Calculations on Tl2AsBi in I-42d (+2.4% biaxial strain in the (110) plane, other dimensions held) with SG4 yield a density of states within about 0.2 eV of the Fermi level of 0.206 states/eV per atom. Calculations on Ba$_{2}$O$_{6}$TaTi in Fm$\bar{3}$m, No. 225 with LAK yield a density of states within about 0.2 eV of the Fermi level of 0.237 states/eV per atom.